DFT results

## AlRuVO5 (P21/c)
r²SCAN results
density: 5.67 g/cm³
energy above competing phases: 17 meV/atom
cohesive energy: 5.95 eV/atom

## VCuKOF$_{5}$ (No. 9)
r²SCAN+U results
lead of the best altermagnetic order over the best other: -0.5 meV per magnetic atom

## Ga$_{2}$Mn$_{3}$Li$_{4}$Te$_{9}$ (No. 5)
r²SCAN results
volume: 30.4 Å³/atom

## Fe$_{3}$Sc$_{2}$Si$_{3}$ (No. 129)
r²SCAN results
energy of formation: -0.56 eV/atom

## RhCo$_{3}$Si$_{2}$ (No. 31)
r²SCAN results
remark: the magnetic order is undecided
largest atomic moment: 1.39 μB
magnetisation: 0.21 T
size of the spin polarisation at Fermi level: 10 %
lead of parallel spins over the best other order: -3 meV per magnetic atom

## FePd2ZnP (P4/nmm), (112) surface
r²SCAN results
surface energy: 1.12 J/m2

## Cr2GeC (R-3m)
r²SCAN results
density: 6.48 g/cm³
energy above competing phases: 27 meV/atom
cohesive energy: 4.63 eV/atom
states at Fermi level: 0.57 per eV per atom
experimental value: Cr2GeC (P63/mmc): density 6.88 g/cm³

## Au$_{5}$Cr (No. 12)
r²SCAN results
density: 16.70 g/cm³
cohesive energy: 3.49 eV/atom
states at Fermi level: 0.254 per eV per atom

## AgLaSb$_{2}$O$_{5}$ (No. 4)
r²SCAN+rVV10 results
energy of formation: -1.97 eV/atom

## CaZn3S4 (P-421m)
r²SCAN results
energy of formation: -1.27 eV/atom

## TiZnSb$_{2}$O$_{6}$ (No. 7)
r²SCAN+rVV10 results
volume: 13.3 Å³/atom

## Cu$_{3}$GeSi$_{2}$O$_{9}$ (No. 51), double counting: following, bands: r2scan, kelvin: 600
r²SCAN+DMFT at 600 K results
magnetic ions' share of the states at the poorer edge of the gap by DMFT, taken as 0 if there is no gap or a wide band sets it: 54 %

## AlMnLaO$_{4}$ (No. 129)
r²SCAN+U results
largest atomic moment: 4.10 μB
magnetisation: 0.00 T
lead of parallel spins over the best other order: -131.2 meV per magnetic atom

## Ga$_{2}$Th$_{3}$S$_{2}$ (No. 166)
r²SCAN, at 300 K with vibrations results
volume at 300 K with vibrations by r2SCAN: 23.31 Å³ per atom

## LiB$_{2}$C$_{5}$N (No. 44)
the RPA on formation and cohesion (on r²SCAN's orbitals) results
cohesive energy by the RPA: 6.25 eV per atom
formation energy by the RPA: -0.38 eV per atom

## Cu$_{2}$BaSi$_{2}$O$_{7}$ (No. 62)
HSE06 results
calculated least direct gap: 4.23 eV